Computed values

Formula; Space group; Method; Remark; Result
orthorhombic Ga4IrNiSc2; Amm2, orthorhombic; r2SCAN; -; volume per atom 16.1 Å³/atom
hexagonal Cu10Ge3; P6_3/m, hexagonal; r2SCAN; -; "450 nm reflectance 55 %; 550 nm reflectance 64 %; 633 nm reflectance 69 %; 650 nm reflectance 69 %"
Cu2Zn7; P-31m; r2SCAN; -; "mean net atomic charge of Cu from Bader analysis -0.14 e; mean net atomic charge of Zn from Bader analysis 0.04 e"
cubic RuSrRa2O6; Fm-3m, cubic; r2SCAN; With all its spins parallel, the crystal lies 11 meV per spin above this order in r2SCAN, which is far more than in the model. So its spins don't follow the model, and none of these values can be relied on; average spin moment per Ru atom including induced moments 1.92 Bohr magnetons
trigonal PrK3Sb2O6; P-3m1, trigonal; r2SCAN; -; energy separation ΔE to the next valence band 0.57 eV
αII-vanadium oxyphosphate; -; r2SCAN+rVV10; -; conduction-band effective mass 6.20 m_e
β-mercury tetraborate; -; r2SCAN; -; "elastic stiffness C44 104 GPa; elastic stiffness C55 63.7 GPa; elastic stiffness C66 44.8 GPa"
orthorhombic Ga8Rh3Ho3; Immm, orthorhombic; r2SCAN; -; g(EF) 0.51 per eV per atom